{"formula": "bare Ni(111) substrate", "case": "ordered monolayer of the carboxylic acid C13H26O2 (R-COOH → RCOO* + ½ H2, R = dodecyl), Γ = 3.85 molecules nm⁻², 1/cell", "xc": "BEEF-vdW on rev-vdW-DF2 geometries", "remark": "not checked against measurements", "per-molecule reaction energy ΔEr (from the uncoated surface and gaseous reactant, ΔEr < 0 favorable) [eV]": -1.37, "Φ_bare [eV]": 5.28}
{"formula": "clean (001) surface of monoclinic ZrO2", "case": "ordered monolayer of the thiol C18H38S (R-SH → RS* + H*, R = octadecyl, H* on a surface anion), Γ = 2.48 molecules nm⁻², 2/cell", "xc": "optB88-vdW on rev-vdW-DF2 geometries", "remark": "not checked against measurements; the surface may rebuild to a lower form; includes a rearrangement of the surface", "per-molecule reaction energy ΔEr (from the uncoated surface and gaseous reactant, ΔEr < 0 favorable) [eV]": -3.48}
{"formula": "bare Al(111)", "case": "ordered monolayer of the phosphonic acid C11H26NO3P (R-PO(OH)2 → RPO3H* + ½ H2, R = 11-aminoundecyl), 4.84 molecules per nm², 1 per cell", "xc": "optB88-vdW on rev-vdW-DF2 geometries", "remark": "not checked against measurements; a thicker slab binds a little more weakly", "per-molecule reaction energy ΔEr (from the uncoated surface and gaseous reactant, ΔEr < 0 favorable) [eV]": -3.95}